{"formula": "MgTiCu4In2", "sg": "P4/mmm", "case": "In_Cu[0], 32-atom supercell", "xc": "HSE06", "mean density of states in a window of roughly ±0.4 eV centred on EF [states/eV per atom]": 0.262}
{"formula": "HfNi4Si2", "sg": "P42/mnm", "case": "Hf_Ni[0], 28-atom supercell", "xc": "r²SCAN+rVV10", "mean density of states in a window of roughly ±0.4 eV centred on EF [states/eV per atom]": 0.654}
{"formula": "TaNb2Mo5", "sg": "I4/mmm", "case": "Hf substituting for Nb, 1 in 8", "xc": "HSE06", "mean density of states in a window of roughly ±0.4 eV centred on EF [states/eV per atom]": 0.503}
{"formula": "β-ZrSi", "sg": "Cmcm", "case": "Ga substituting for Si, 1 in 12", "xc": "rev-vdW-DF2", "mean density of states in a window of roughly ±0.4 eV centred on EF [states/eV per atom]": 0.324}
{"formula": "MoPtNi4", "sg": "F-43m", "case": "Mo_Ni[0], 24-atom supercell", "xc": "HISS", "mean density of states in a window of roughly ±0.4 eV centred on EF [states/eV per atom]": 0.504}
{"formula": "Zr4Bi3", "sg": "I-43d", "case": "V_Zr[0], 28-atom supercell", "xc": "HSE12s", "mean density of states in a window of roughly ±0.4 eV centred on EF [states/eV per atom]": 0.639}
{"formula": "ScMnAlS4", "sg": "Imma", "case": "Sc_Mn[0], 28-atom supercell", "xc": "PBEsol", "remark": "doubtful: the moment doesn't fit the electron count, so bands are partly filled on this k-mesh", "mean density of states in a window of roughly ±0.4 eV centred on EF [states/eV per atom]": 0.189, "spin polarization around the Fermi energy [%]": -1.47, "total spin moment ms of the cell [μ_B]": 4.821, "largest local magnetic moment (spin contribution) [μ_B]": 4.156}
{"formula": "Pd6InSb", "sg": "P-6m2", "xc": "r2SCAN", "mean density of states in a window of roughly ±0.4 eV centred on EF [states/eV per atom]": 0.396}
{"formula": "Na4TcO5", "sg": "I4", "case": "V_Na[0], 30-atom supercell", "xc": "AM05", "mean density of states in a window of roughly ±0.4 eV centred on EF [states/eV per atom]": 0.444}
{"formula": "CoAlSi", "sg": "F-43m", "case": "Ga_Co, 1 out of 8", "xc": "LDA", "mean density of states in a window of roughly ±0.4 eV centred on EF [states/eV per atom]": 0.520}
{"formula": "Hf3ZrSb2As2", "sg": "P3m1", "case": "As_i[0], 32-atom supercell", "xc": "HSE06", "mean density of states in a window of roughly ±0.4 eV centred on EF [states/eV per atom]": 0.315}
{"formula": "La2Rh5B4", "sg": "Fmmm", "case": "Co_Rh (site 1 of 3), 1 out of 15", "xc": "PBEsol", "mean density of states in a window of roughly ±0.4 eV centred on EF [states/eV per atom]": 0.362}